First-principles data

Formula, Space group, Method, Result
intermetallic Ca₂Sc₃Bi₄, "P2₁/c, no. 14", r2SCAN+rVV10, absolute local spin moment on Sc including SOC 0.23 μB; total spin moment M_spin with spin–orbit coupling (SOC) 1.06 μB per formula unit
mercury indium fluoride (Hg₂InF₈), "C2/m, no. 12", r2SCAN+rVV10, absolute local spin moment on Hg including SOC 0.16 μB; total spin moment M_spin with spin–orbit coupling (SOC) 0.93 μB per formula unit
K2PuSi2O6, R-3m, DFT-r2SCAN, absolute local spin moment on Pu including SOC 3.39 μB
potassium chromium neptunium sulfide (K₂CrNp₂S₆), "C2/m, no. 12", r2SCAN+rVV10, absolute local spin moment on Cr including SOC 2.89 μB; total spin moment M_spin with spin–orbit coupling (SOC) 9.74 μB per formula unit
CsTl2PuI6, P1, r2SCAN+rVV10, absolute local spin moment on Pu including SOC 4.76 μB
silver lead nickel chloride (Ag₂PbNiCl₈), "P2/m, no. 10", r2SCAN+U+rVV10, absolute local spin moment on Ag including SOC 0.24 μB; absolute local spin moment on Ni including SOC 1.65 μB
radium chromium tantalum oxide (Ra₂CrTaO₆), "Fm3̄m, no. 225", r2SCAN+U, absolute local spin moment on Cr including SOC 2.49 μB
calcium europium uranium nitride (CaEu₂UN₄), "I4/mmm, no. 139", DFT-r2SCAN, absolute local spin moment on Eu including SOC 6.37 μB; absolute local spin moment on U including SOC 0.66 μB; total spin moment M_spin with spin–orbit coupling (SOC) 13.90 μB per formula unit
cesium calcium uranium chloride (CsCaUCl₆), "P3̄1c, no. 163", r2SCAN+U, absolute local spin moment on U including SOC 2.61 μB; total spin moment M_spin with spin–orbit coupling (SOC) 2.90 μB per formula unit
scandium vanadium antimonide (ScVSb), "Pnma, no. 62", DFT-r2SCAN, absolute local spin moment on V including SOC 2.06 μB
manganese indium plutonium chloride (MnInPuCl₆), "P3̄1c, no. 163", r2SCAN+U, absolute local spin moment on Mn including SOC 4.50 μB; absolute local spin moment on Pu including SOC 4.56 μB
sodium lead manganese bromide (NaPbMnBr₅), "C2/c, no. 15", r2SCAN+U+rVV10, absolute local spin moment on Mn including SOC 4.42 μB
sodium plutonium sulfide (Na₅PuS₅), "C2/m, no. 12", DFT-r2SCAN, absolute local spin moment on Pu including SOC 3.28 μB
intermetallic ScHfCu, "C2/m, no. 12", DFT-r2SCAN, absolute local spin moment on Sc including SOC 0.24 μB; total spin moment M_spin with spin–orbit coupling (SOC) 0.71 μB per formula unit
manganese hafnium telluride (Mn₂HfTe₄), "C2/m, no. 12", r2SCAN+rVV10, absolute local spin moment on Mn including SOC 4.29 μB
intermetallic Hf₄NiZn₃, "P4/mmm, no. 123", DFT-r2SCAN, absolute local spin moment on Ni including SOC 0.48 μB
strontium tantalum oxide (Sr₂TaO₄), "I4/mmm, no. 139", DFT-r2SCAN, absolute local spin moment on Ta including SOC 0.19 μB
intermetallic WFe₅, "P4/mmm, no. 123", DFT-r2SCAN, absolute local spin moment on W including SOC 0.32 μB; total spin moment M_spin with spin–orbit coupling (SOC) 11.74 μB per formula unit
cesium barium neptunium oxide (CsBaNpO₄), "I4mm, no. 107", r2SCAN+U, absolute local spin moment on Np including SOC 1.65 μB; total spin moment M_spin with spin–orbit coupling (SOC) 1.92 μB per formula unit
gallium uranium iodide (Ga₃UI₇), "Cm, no. 8", r2SCAN+U, absolute local spin moment on U including SOC 1.99 μB; total spin moment M_spin with spin–orbit coupling (SOC) 1.92 μB per formula unit
sodium thallium chromium oxide (Na₃Tl₃CrO₈), "R3̄m, no. 166", DFT-r2SCAN, absolute local spin moment on Cr including SOC 1.68 μB
sodium uranium oxide (Na₃UO₄), "I4/mmm, no. 139", r2SCAN+U, absolute local spin moment on U including SOC 0.78 μB
YbMn2Ge2, I4/mmm, DFT-r2SCAN, absolute local spin moment on Mn including SOC 3.56 μB
rubidium actinium protactinium selenide (Rb₃Ac₃PaSe₈), "R3̄m, no. 166", r2SCAN+rVV10, absolute local spin moment on Pa including SOC 0.89 μB; total spin moment M_spin with spin–orbit coupling (SOC) 0.93 μB per formula unit